Simulation summary

orthorhombic VPd3 intermetallic (Fmmm) by PBEsol+DMFT => maximum PM-phase persistent d-shell moment 1.081 Bohr magnetons, maximum instantaneous local moment of a d shell 2.212 Bohr magnetons, ratio of the quasiparticle effective mass to the band mass 1.842